HZO in P21/c by DFT-PBEsol => lattice constant a 5.807 Å, lattice constant b 4.832 Å, lattice constant c 5.806 Å, density 7.369 g/cm³, mean distance to the nearest neighbour 2.079 Å, β of the conventional cell 112.6 °
Cd5S3SeTe in Cm by DFT-PBEsol => lattice constant a 7.347 Å, lattice constant b 4.242 Å, lattice constant c 17.57 Å
HfZrSSe3 in C2/m by r2SCAN+D3(BJ) => lattice constant a 25.34 Å, lattice constant b 3.732 Å, lattice constant c 6.459 Å, density 6.055 g/cm³, mean distance to the nearest neighbour 2.632 Å, β of the conventional cell 104.7 °
LiIr3 in Imm2, Pd atom occupying an Ir lattice site (next to 8 Ir and 4 Li), 6.67% Pd by DFT-PBEsol => lattice constant a 2.667 Å, lattice constant b 8.678 Å, lattice constant c 4.659 Å, mean distance from the doped site to its 12 nearest neighbours 2.675 Å, change in volume per atom 0.054 %